Simulation summary

CuSb6O8(SO4)2 [P-1] / r2SCAN+rVV10 / average Bader volume of Cu 12.0 Å3 / average Bader volume of Sb 19.0 Å3 / average Bader volume of O 14.4 Å3 / average Bader volume of S 3.6 Å3